First-principles data

Within vdW-DF3-opt1, TaNbAsBi [Pmm2] is found to have a volume per atom of 20.0 Å³/atom.

Within HSE, PtIrGeSi [Pmn21] is found to have a volume per atom of 15.1 Å³/atom.

Within r2SCAN+D3(BJ), ordered In0.25Al0.75Sb [P3m1] (+2% (11-20) biaxial strain) is found to have a volume per atom of 31.3 Å³/atom.

Pt5W [P2/m] was studied in PET-OMAD-S (machine-learned potential), where its volume per atom equals 15.0 Å³/atom.